Ga4Al3NSb6 (R3m) was studied in HSE, where its calculated E_gap equals 0.00 eV.
Within rev-vdW-DF2, LaNiPdAs2 (I-4m2) (+1.5% biaxial strain in the (110) plane) is found to have a calculated E_gap of 0.00 eV.
BaSi6N8O (Imm2) (at 9 GPa) was studied in B3LYP, where its calculated E_gap equals 6.18 eV.
Within GGA-PBEsol, MgCdSSe (P3m1) is found to have a calculated E_gap of 1.24 eV.
Within HSE, Ca2AsN3 (Cmc21) is found to have a calculated E_gap of 3.93 eV.
Within HSE, CaScTeSe (R3m) (using the CaYTeSe cell parameters) is found to have a calculated E_gap of 0.00 eV.
Sc2GaN3 (Pmmm) was studied in RS-DDH, where its calculated E_gap equals 1.46 eV.
HgAs2 (Fmmm) was studied in rMS-RPBEl, where its calculated E_gap equals 0.00 eV.
HfTaWMo (Pmmm) was studied in HSEsol, where its calculated E_gap equals 0.00 eV.
Within HSE, TlGa2AlAs4 (I-42m) is found to have a calculated E_gap of 0.91 eV.
Within HSE, KLi2PS4 (I-42m) is found to have a calculated E_gap of 3.59 eV.
Within LC-ωPBE, LaInS2 (P63/mmc) is found to have a calculated E_gap of 6.12 eV.
Fe2Sb2O7 (C2/m) was studied in HSEsol (remark: not the ground state), where its calculated E_gap equals 0.00 eV.
Within HSE, Na2CrOCl5 (Cm) is found to have a calculated E_gap of 2.49 eV.
KPt2Se3 (R-3m) was studied in HSE, where its calculated E_gap equals 1.62 eV.
Within RS-DDH, Zn4InGaO7 (P63/mmc) is found to have a calculated E_gap of 3.42 eV. Experimentally, Zn4InGaO7 (amorphous) has an optical gap of 2.85 eV (298 K, nominal target composition, film Zn content differs, Tauc plot).
hafnium titanate (HfTiO4) (I-4m2) was studied in GGA-PBEsol, where its calculated E_gap equals 2.26 eV. When HfTiO4 (orthorhombic, Pbcn) is measured, the optical gap is 3.42 eV (film, annealed, indirect allowed transition, XPS Hf:Ti 0.38:0.62, optical absorption).
Li2TiN2 (P-3m1) (-1.2% uniaxial deformation along [1-100]) was studied in DD-RSH-CAM, where its calculated E_gap equals 2.14 eV.
Hf8Rh2AgAu (I4/mmm) (ε_biax = -2% in the (110) plane) was studied in r2SCAN-L, where its calculated E_gap equals 0.00 eV.
Within DD-r2SCANH, BaMg2As2O8 (R-3) is found to have a calculated E_gap of 7.71 eV.
Hf2Mo (Cmcm) (-1% uniaxial deformation along [010]) was studied in r²SCAN, where its calculated E_gap equals 0.00 eV.
Within r²SCAN, Zn2ZrO4 (C2/m) is found to have a calculated E_gap of 3.44 eV.
Within GGA-PBEsol, La2OS2 (Ibam) is found to have a calculated E_gap of 0.85 eV.
Within GGA-PBEsol, AgCuAl2 (I-4m2) is found to have a calculated E_gap of 0.00 eV.
zirconium monoboride (ZrB) (Cmcm) was studied in HSE, where its calculated E_gap equals 0.00 eV. In the lab, ZrB (cubic, Fm-3m) shows a band gap of 0 eV (a metal, no gap).
Pb2SnGeP4 (I-4) (using the Cd2SnGeP4 cell parameters) was studied in HSE, where its calculated E_gap equals 0.00 eV.
titanium orthosilicate (TiSiO4) (I-4) (ε_biax = -1.5% in the (001) plane) was studied in GW (G0W0 from HSE06) (remark: doubtful: the result may owe much to the strain of another method's geometry), where its calculated E_gap equals 7.75 eV.
dreyerite (bismuth vanadium tetraoxide) (ε_biax = -1.6% in the (001) plane) was studied in LDA, where its calculated E_gap equals 2.28 eV.
BaCu2As2 (P4/nmm) (using the BaCu2Sb2 cell parameters) was studied in LDA (VWN), where its calculated E_gap equals 0.00 eV.
Within evGW0@r2SCAN, K3In2I5 (C2/m) is found to have a calculated E_gap of 3.78 eV.
Hf2PdAl3 (R-3m) was studied in M06-SX, where its calculated E_gap equals 0.00 eV.
Within HSE, Na2YInI6 (R3) is found to have a calculated E_gap of 3.42 eV.